- AbC AbC-stacked ZrSSe/ZrSe2 heterobilayer with ZrSSe on top, ordered Se-Zr-S from the bottom, atomic planes listed from the bottom, A/B/C for anions, layers strained to share one in-plane unit cell: optB86b-vdW (remark: not checked against measurements) potential step (top vacuum minus bottom vacuum) 45.8 mV, rigid-layer shear (C) mode frequency 19.6 cm⁻¹, wavenumber of the rigid-layer breathing mode 35.4 cm⁻¹